antipolar Pbca phase of Hf₀.₇₅Zr₀.₂₅O₂ with 6.25% Si substitution on the cation sublattice, stress-free, one quasi-random Hf23Zr7Si2O64 cell; r²SCAN+rVV10; average Bader charge of Si: 3.27 e; average Bader charge of Hf: 2.73 e; average Bader charge of Zr: 2.69 e; average Bader charge of O: -1.38 e